Simulation summary

Ti2NbN3 in I4/mmm; PBE; density of states within about 0.4 eV of the Fermi energy: 0.448 states/eV per atom
wurtzite Si0.5Ge0.5 (10-10), slab thickness 16.9 Å, H-passivated; HSE06@PBE (remark: doubtful: the k-mesh, or the interpolation on it, may be too coarse); calculated minimum direct band gap: 1.255 eV
ScGaAl2P4 in P4/mmm, (110) surface, 12.9 Å film; r2SCAN+rVV10; density of states within about 0.2 eV of the Fermi energy: 0.293 states/eV per atom
W3Mo in Cmmm, (010) surface, 8.9 Å film; PBE; vacuum work function: 4.75 eV
GeSi3 in P21/m, (010) surface, 3.9 Å film, hydrogen-capped; PBE; slab thickness between the outermost non-H nuclei: 1.961 Å; closest contact distance among atoms other than hydrogen: 2.349 Å
Pt2CdSn in P-6m2; LDA; atomic volume: 19.5 A^3/atom
ordered Ge0.5Sn2.5N4 in Pm, #6; PET-OMAD-S (machine-learned potential); ΔEf: 0.16 eV/atom
In3Ga3Se4Te2 in Cm, #8; PBE+D3(BJ); average electron effective mass: 0.08 mₑ
ordered Al0.5Ga0.5As in P3m1, #156; HSE06+D4; calculated Eg: 1.61 eV
BaPbTi2O6 in P4mm; HSE06; calculated largest energy gap near the Fermi level: 2.765 eV; calculated energy separation between the highest filled and lowest empty states: 2.765 eV
3R-NbS2, sheet, layer count 5; LDA; density of states within about 0.2 eV of the Fermi energy: 0.857 states/eV per atom
Cd3SSeTe (11-20) in P3m1, #156, 6.6 Å thick; HSE06; calculated Eg: 2.32 eV
GaAl5N6 in P31m, neutral N vacancy (site 1 of 3), 36-atom cell; PBE; calculated largest energy gap near the Fermi level: 2.664 eV; calculated energy separation between the highest filled and lowest empty states: 0.000 eV
RbAuS (100) in Cmcm, #63, 16.5 Å thick; PBEsol; average distance from each atom to its closest neighbor: 2.637 Å; z_max − z_min of the slab's atomic positions: 13.22 Å; shortest interatomic distance: 2.302 Å
CoV2O6 in C2/m, #12, Mo on the vanadium site (Mo_{V}), 1 in every 6 substituted; PBEsol+U; total magnetic moment per cell: 8 μB; maximum local spin moment: 2.628 μB
Si9C in R3m, #160; PBE; density of states within about 0.4 eV of the Fermi energy: 0.074 states/eV per atom
CdCl2-type CdBr2, sheet, 1-layer slab; HSEsol; calculated minimum direct band gap: 4.471 eV [experimental value: bulk CdBr2 (R-3m): band gap 4.5 eV]
Mg2OsH6 in Fm-3m, #225, Li on the Mg site (Li_{Mg}), 1 in every 16 substituted; r2SCAN; total magnetic moment per cell: 1 μB; maximum local spin moment: 0.183 μB
LaCu2 (11-20) in P6/mmm, #191, 8.5 Å thick; PBE+D4; calculated Eg: 0.00 eV
Re2C in P63/mmc, Fe substituting for Re, 1 in 16; RPBE (remark: doubtful: it includes the strain energy of another functional's geometry); ΔE_sub: 0.96 eV
ordered In0.75Ga0.25Se in Cm, #8, sheet, 1-layer slab; revPBE+D3(BJ); calculated minimum direct band gap: 1.724 eV
GaAlNAs in P3m1, neutral N vacancy (next to 1 Al), 36-atom cell, from the pure elements; optB88-vdW (remark: doubtful: it includes the strain energy of another functional's geometry); defect formation energy: 2.20 eV
Ba3SnS5 in I4/mcm, #140, neutral vacant Ba site (Va_{Ba}) (8-fold site), 36-site supercell; LDA (remark: doubtful: the moment doesn't fit the electron count, so bands are partly filled on this k-mesh); total magnetic moment per cell: 1.75 μB; maximum local spin moment: 0.383 μB
ordered Sn0.5Ge0.5Se in P2_1/m, #11, sheet, layer count 2; LDA; ionisation energy: 4.96 eV